Computed values

Formula, Symmetry, Case, Method, Remark, Highest stable charge [e], Lowest stable charge [e]
4H-SiC, P63mc, "Mg on C's site, on the 2a site with 4 Si neighbours at a mean 1.89 Å", DD-RSH-CAM, a further charge may be stable, 4, 0.00